[GGA-PBE] Sr2PdO3 [Immm], -0.75% biaxial strain in the (100) plane: longest O bond length in the first coordination shell = 2.058 Å, relative change in the (100) interplanar spacing = 0.498 %